DFT results

formula	method	distance to the nearest Nb atom (at its lowest site) [Å]	height above the clean surface's outermost atom (at its lowest site) [Å]	Bader charge (at its lowest site) [e]	magnitude of its Hirshfeld spin moment (at its lowest site) [μB]
single S adatom on the Nb(110) surface	r2SCAN+rVV10	2.42	1.70	-1.08	0.00